{"compound": "orthorhombic Ca3Ga8Al3", "space_group": "Immm", "method": "r2SCAN", "unscreened plasma energy of free electrons [eV]": 4.76, "least unscreened plasma energy over polarisations [eV]": 3.87, "lowest plasmon [eV]": 13.69, "plasmonic quality −ε1/ε2 at 633 nm": 0.09, "sunlight absorbed by an opaque piece [%]": 33, "daylight through a 10 nm film [%]": 13}
{"compound": "orthorhombic RbMnS2", "space_group": "Fddd", "method": "r2SCAN+rVV10", "volume [Å³ per atom]": 26.5}
{"compound": "La2WO6", "space_group": "C2/c", "method": "r2SCAN shifted to the HSE06 gap", "onset of direct absorption at 1 per μm [eV]": 4.75, "calculated onset above band gap [eV]": 0.34, "onset of direct absorption at 10 per μm [eV]": 5.22, "direct absorption at 589 nm [per μm]": 0.00, "efficiency of an ideal solar cell 0.5 μm thick by direct absorption [%]": 0.0}
{"compound": "Sc6Ge2PS3", "space_group": "C2/m", "method": "r2SCAN", "mean Bader charge (Sc) [e]": 1.65, "mean Bader charge (Ge) [e]": -1.81, "mean Bader charge (P) [e]": -1.83, "mean Bader charge (S) [e]": -1.49}
{"compound": "rhombohedral Ca2Pt3Zn", "space_group": "R-3m", "method": "r2SCAN", "resistivity times mean free path along worst axis [×10⁻¹⁶ Ω m²]": 22.9}
{"compound": "monoclinic RbTl2PaSe4", "space_group": "P2/m", "method": "r2SCAN+rVV10 shifted to the HSE06 gap", "refractive index at long wavelengths": 2.63, "electronic permittivity": 6.93, "refractive index at 589 nm": 3.08, "birefringence at long wavelengths": 0.329, "birefringence at 589 nm": 0.713, "onset of direct absorption at 1 per μm [eV]": 2.09}
{"compound": "In2CrF6", "space_group": "P-1", "method": "r2SCAN+U", "mean spins with what they induce (Cr) [μB]": 4}
{"compound": "trigonal CsLa(SeO4)2", "space_group": "P-3", "method": "r2SCAN", "volume [Å³ per atom]": 20.6}
{"compound": "orthorhombic La2Ni5Ga3", "space_group": "Ibam", "method": "r2SCAN", "mean Bader basin volume (La) [Å³]": 20.8, "mean Bader basin volume (Ni) [Å³]": 15.6, "mean Bader basin volume (Ga) [Å³]": 15.9}
{"compound": "monoclinic Y3Ni2Zn4", "space_group": "C2/m", "method": "r2SCAN", "elastic constant (C11) [GPa]": 114, "elastic constant (C12) [GPa]": 74.4, "elastic constant (C13) [GPa]": 57.9, "elastic constant (C22) [GPa]": 133, "elastic constant (C23) [GPa]": 74.6, "elastic constant (C33) [GPa]": 105}
{"compound": "Sr2Pd5Si3", "space_group": "Ibam", "method": "r2SCAN", "field gradient Vzz (Sr) [×10²¹ V/m²]": 1.32, "field gradient's asymmetry (Sr)": 0.95, "quadrupole coupling size (Sr) [MHz]": 9.73, "highest NQR line (Sr) [MHz]": 1.50}
{"compound": "HgNpSnBr6", "space_group": "P312", "method": "r2SCAN+rVV10 shifted to the HSE06 gap", "refractive index at long wavelengths": 2.22, "electronic permittivity": 4.93, "refractive index at 589 nm": 2.16, "birefringence at long wavelengths": 0.046, "birefringence at 589 nm": 0.169, "onset of direct absorption at 1 per μm [eV]": 1.14}